Relaxed structures from a DFT study of a vacancy of Zn next to interstitial H in ZnS (F-43m)

They can include metastable forms, forms that only their symmetry keeps from distorting, and reference structures, such as a clean host or a free molecule. Many lattices were held, and may come from another functional. Learned potentials proposed many of the starting structures, and made any amorphous part.

A supercell with the defect (1 H, 108 S and 107 Zn atoms, charge -1), relaxed in r2SCAN:
216
Lattice="0 16.1704 0 -16.1704 0 0 0 0 16.1704" pbc="T T T"
Zn -5.362 -0.002 -0.002
Zn -0.005 5.381 -0.001
Zn -8.082 8.089 -0.001
Zn -5.371 10.799 0.004
Zn -0.001 10.809 -0.001
Zn -2.615 13.555 0.05
H -15.535 0.637 0.64
S -9.43 1.345 1.344
S -4.035 1.35 1.348
S -12.132 4.039 1.342
S -6.738 4.042 1.348
S -1.371 4.045 1.333
S -14.827 6.74 1.344
S -9.432 6.738 1.347
S -4.047 6.744 1.345
S -12.129 9.433 1.349
S -6.733 9.438 1.343
S -1.348 9.438 1.345
S -14.822 12.136 1.349
S -9.427 12.124 1.345
S -4.027 12.143 1.337
S -12.123 14.801 1.333
S -6.732 14.823 1.345
S -1.274 14.896 1.306
S -14.746 1.423 1.426
Zn -0.069 13.51 2.633
Zn -2.661 16.102 2.63
Zn -10.777 2.687 2.687
Zn -5.376 2.681 2.681
Zn -0.083 2.73 2.732
Zn -13.485 5.393 2.686
Zn -8.084 5.388 2.692
Zn -2.703 5.391 2.687
Zn -10.784 8.087 2.692
Zn -5.39 8.091 2.693
Zn -0.006 8.093 2.691
Zn -13.49 10.795 2.681
Zn -8.08 10.781 2.694
Zn -2.697 10.799 2.688
Zn -10.78 13.467 2.687
Zn -5.371 13.474 2.688
Zn -13.437 16.088 2.732
Zn -8.077 16.165 2.691
S -12.129 1.343 4.042
S -6.738 1.349 4.042
S -1.371 1.333 4.046
S -14.828 4.04 4.04
S -9.436 4.041 4.04
S -4.045 4.044 4.043
S -12.131 6.734 4.039
S -6.739 6.738 4.042
S -1.35 6.738 4.041
S -14.822 9.433 4.042
S -9.433 9.432 4.042
S -4.042 9.435 4.041
S -12.127 12.125 4.043
S -6.735 12.129 4.041
S -1.345 12.125 4.044
S -14.837 14.801 4.046
S -9.432 14.821 4.041
S -4.046 14.826 4.044
Zn -13.485 2.687 5.394
Zn -8.084 2.692 5.387
Zn -2.703 2.687 5.391
Zn -10.783 5.388 5.388
Zn -5.389 5.389 5.389
Zn -0.006 5.394 5.394
Zn -13.478 8.087 5.387
Zn -8.085 8.086 5.39
Zn -2.696 8.089 5.388
Zn -10.782 10.781 5.389
Zn -5.387 10.784 5.389
Zn -0.005 10.784 5.385
Zn -13.484 13.468 5.391
Zn -8.081 13.475 5.388
Zn -2.696 13.475 5.374
Zn -10.776 16.164 5.395
Zn -5.387 16.166 5.385
Zn -0.003 16.168 5.381
S -14.827 1.344 6.74
S -9.431 1.347 6.739
S -4.047 1.345 6.743
S -12.131 4.04 6.734
S -6.739 4.042 6.738
S -1.35 4.041 6.738
S -14.823 6.739 6.739
S -9.434 6.737 6.736
S -4.043 6.738 6.738
S -12.129 9.432 6.738
S -6.737 9.433 6.737
S -1.348 9.433 6.739
S -14.826 12.124 6.743
S -9.432 12.127 6.738
S -4.042 12.129 6.739
S -12.13 14.82 6.738
S -6.737 14.822 6.739
S -1.349 14.821 6.736
Zn -10.783 2.692 8.087
Zn -5.39 2.694 8.091
Zn -0.006 2.691 8.093
Zn -13.479 5.387 8.087
Zn -8.085 5.39 8.086
Zn -2.696 5.389 8.089
Zn -10.781 8.086 8.086
Zn -5.388 8.087 8.087
Zn -0.002 8.089 8.089
Zn -13.477 10.78 8.091
Zn -8.083 10.782 8.087
Zn -2.693 10.787 8.089
Zn -10.782 13.474 8.089
Zn -5.384 13.478 8.089
Zn -0.003 13.479 8.091
Zn -13.48 16.165 8.093
Zn -8.081 16.168 8.089
Zn -2.692 16.168 8.091
S -12.128 1.349 9.432
S -6.733 1.344 9.437
S -1.348 1.345 9.438
S -14.822 4.042 9.433
S -9.432 4.042 9.432
S -4.042 4.041 9.435
S -12.129 6.738 9.432
S -6.737 6.738 9.433
S -1.348 6.74 9.433
S -14.827 9.437 9.437
S -9.433 9.433 9.433
S -4.042 9.434 9.434
S -12.129 12.128 9.435
S -6.736 12.128 9.434
S -1.35 12.131 9.438
S -14.825 14.822 9.438
S -9.43 14.822 9.432
S -4.039 14.821 9.438
Zn -5.372 0.003 10.799
Zn -13.489 2.681 10.795
Zn -8.08 2.693 10.781
Zn -2.697 2.688 10.798
Zn -10.782 5.389 10.781
Zn -5.387 5.389 10.784
Zn -0.005 5.385 10.784
Zn -13.477 8.09 10.781
Zn -8.083 8.087 10.782
Zn -2.693 8.089 10.786
Zn -16.167 10.799 10.799
Zn -10.781 10.783 10.784
Zn -5.383 10.787 10.787
Zn -13.482 13.473 10.798
Zn -8.081 13.478 10.786
Zn -2.678 13.493 10.807
Zn -10.785 16.166 10.783
Zn -0.002 16.168 10.809
S -14.821 1.348 12.135
S -9.427 1.345 12.123
S -4.029 1.337 12.142
S -12.128 4.043 12.125
S -6.736 4.041 12.128
S -1.345 4.045 12.123
S -14.826 6.743 12.124
S -9.432 6.738 12.127
S -4.042 6.739 12.128
S -12.129 9.435 12.128
S -6.736 9.434 12.128
S -1.35 9.438 12.131
S -14.833 12.142 12.142
S -9.431 12.128 12.128
S -4.04 12.131 12.13
S -12.125 14.825 12.123
S -6.732 14.821 12.131
S -1.343 14.827 12.147
Zn -0.068 2.632 13.508
Zn -10.781 2.686 13.468
Zn -5.373 2.688 13.474
Zn -13.485 5.39 13.469
Zn -8.082 5.388 13.475
Zn -2.696 5.374 13.475
Zn -10.782 8.088 13.475
Zn -5.384 8.09 13.478
Zn -0.003 8.091 13.479
Zn -13.482 10.798 13.474
Zn -8.081 10.786 13.478
Zn -2.678 10.806 13.492
Zn -10.796 13.474 13.474
Zn -5.364 13.492 13.492
Zn -13.537 16.1 13.51
Zn -8.079 16.168 13.479
Zn -2.617 0.05 13.554
Zn -16.119 13.554 13.555
S -12.125 1.333 14.801
S -6.733 1.345 14.822
S -14.839 4.046 14.801
S -9.433 4.041 14.82
S -4.048 4.046 14.825
S -12.13 6.737 14.821
S -6.738 6.74 14.822
S -1.35 6.736 14.821
S -14.825 9.438 14.822
S -9.431 9.433 14.822
S -4.039 9.438 14.821
S -12.125 12.123 14.825
S -6.732 12.131 14.821
S -1.343 12.147 14.827
S -9.434 14.821 14.82
S -4.024 14.827 14.827
S -1.275 1.307 14.894
S -14.862 14.894 14.895
Zn -2.661 2.632 16.098
Zn -13.442 2.729 16.088
Zn -13.537 13.509 16.103
Zn -8.077 2.691 16.165
Zn -10.778 5.392 16.165
Zn -5.388 5.386 16.166
Zn -13.48 8.093 16.165
Zn -2.692 8.091 16.168
Zn -10.786 10.783 16.166
Zn -8.079 13.479 16.168
Zn -10.787 16.168 16.168
